First-principles data

Calculations on VMn₂Al₅(1 0 0) [I4/mmm] (3.8 Å film) with r2SCAN (remark: doubtful) yield a work function of 4.47 eV.

Calculations on MoSi₃C₄ [Fmm2] with r2SCAN yield a net moment of 0.25 μB/atom.

Calculations on Sb_Zr (site 2 of 2) in Mg₂Zr₃O₈ [C2/m] (1 in 6) with LDA (remark: doubtful: it includes the strain energy of another functional's geometry) yield a substitution energy of 7.74 eV.

With PBEsol, we obtain for LaNbSi₃ [P6₃/mmc] a lowest optical phonon at the zone centre (negative if imaginary) of 93.06 cm⁻¹.

Calculations on MnPt₂Cu₆(1 0 0) [C2/m] (10.5 Å film) with PBEsol+DMFT (remark: not the ground state) yield a largest lasting moment of a d shell in the paramagnet of 3.640 μB and a largest instantaneous moment of a d shell of 3.774 μB.

With PBEsol, we obtain for O_S in B1 ScS (1 in 16) a substitution energy of -1.00 eV.

Calculations on Ge substituting for Mn in Heusler MnCo2Si [Fm-3m] (1 in 8) with HSE06 yield a density of states within about 0.4 eV of the Fermi level of 0.264 states/eV per atom, a spin polarisation near the Fermi level of 21.70 %, a net spin moment of the cell of 37.93 μB and a largest spin moment on one atom of 3.526 μB.

Calculations on a 2D sheet of WMoO₆ [Pm] (1 layer) with HSEsol (remark: doubtful) yield an electron affinity of 6.88 eV.

Calculations on Zn substituting for Cu in Cs4Cu2SbBi [Amm2] (12.5% Zn) with N12 yield a computed widest gap near the Fermi level of 0.611 eV and a computed gap between filled and empty levels of 0.000 eV.

Calculations on Co_Ni in Ti₃NiS₆ [P3̄1c] (1 in 4) with r2SCAN+rVV10 yield a density of states within about 0.4 eV of the Fermi level of 0.448 states/eV per atom.

Calculations on v_Ir× (site 3 of 4) in Sc₂ZrIr₉ [P4/mmm] (24-atom cell) with BEEF-vdW yield a density of states within about 0.4 eV of the Fermi level of 0.888 states/eV per atom.

With PBEsol, we obtain for Sb_As in SrZrAs₂O₈ [C2/m] (1 in 6) a computed widest gap near the Fermi level of 3.250 eV and a computed gap between filled and empty levels of 3.250 eV.

Calculations on ScBiS₃ [P2₁/m] with BEEF-vdW yield a hole mass (harmonic mean over directions) of 0.740 m_e.

Calculations on Mg₂NiCu(1 1 0) [Fm3̄m] (8.7 Å film) with LDA yield a surface energy of 1.49 J/m2.

With r2SCAN, we obtain for Cu_Mn in RbMnI₃ [P6₃/mmc] (1 in 6) a net spin moment of the cell of 4 μB and a largest spin moment on one atom of 4.455 μB.

Calculations on Ta_Mo (site 1 of 2) in Hg₂Mo₂O₇ [P1̄] (1 in 8) with r2SCAN yield a lattice constant a of 7.100 Å, a lattice constant b of 7.181 Å, a lattice constant c of 8.224 Å, a mean distance from the doped site to its 4 nearest neighbours of 1.911 Å and a change in volume per atom of -1.265 %.

With LDA, we obtain for Y₃Sc₂InN₆ [Pmm2] (remark: doubtful) a mean electron mass of 0.22 m_e.

Calculations on Rh₃Zn₂Sb(112̄0) [P3̄m1] (6.5 Å film) with PET-OMAD-S (machine-learned potential) yield a surface energy of 1.28 J/m2.

With PET-OMat-S (machine-learned potential), we obtain for Fe13In3 [Amm2] a volume of 13.4 Å³/atom.

Calculations on Na2InGaS4 [I-4] with HSE06 yield a hole mass (harmonic mean over directions) of 0.714 m_e.

Calculations on Ag₅Cu₄(101̄0) [P31m] (4.1 Å film) with r2SCAN+D3(BJ) yield a computed band gap of 0.00 eV.

Calculations on a (110)-oriented film of FeSi (about 14 Å thick, with Os for the outermost Fe) with LDA yield a density of states within about 0.2 eV of the Fermi level of 0.395 states/eV per atom.

With PBEsol, we obtain for Ti₃Sn [Pm3̄m] a volume of 17.4 Å³/atom.

With PBEsol, we obtain for Bi₂Sb₆Te₉S₃ [Pm] a density of 6.298 g/cm³, a mean distance to the nearest neighbour of 2.818 Å, a lattice constant a of 12.02 Å, a lattice constant b of 4.189 Å, a lattice constant c of 13.12 Å and a β of the conventional cell of 107.2 °.